With r2SCAN, we obtain for Co84Hf16 glass (remark: a learned potential made the glass; some cells are partly ordered; this method failed its lab check) a lattice thermal conductivity at 300 K of 0.65 W/m-K.
Calculations on Ni46Co38B16 glass with r2SCAN (remark: a learned potential made the glass; this method failed its lab check) yield a lattice thermal conductivity at 300 K of 0.99 W/m-K.
Calculations on Co74Al5Si7B14 glass with r2SCAN (remark: a learned potential made the glass; this method failed its lab check) yield a lattice thermal conductivity at 300 K of 0.89 W/m-K.
Calculations on Co57Cr30B13 glass with r2SCAN (remark: a learned potential made the glass; this method failed its lab check) yield a lattice thermal conductivity at 300 K of 0.90 W/m-K.